SmNi4Sn2 (space group I4/mcm) | RPBE (remark: +1.56 eV on another face) | E_ads(C) from RPBE: 2.01 eV
AlCu3Ti (space group Cmcm) | DFT-r2SCAN | formation energy of the most stable exchange antisite pair: 0.65 eV
AsCaPPd2 (space group I4/mmm) | DFT-r2SCAN | formation energy of the most stable exchange antisite pair: 1.11 eV
NdZnSbO (space group P4/nmm) | py-sc-fermi, on r²SCAN's energies with HSE06's band edges (remark: or more) | log10 of the dissolved p-type dopant concentration in atoms/cm³: 20.8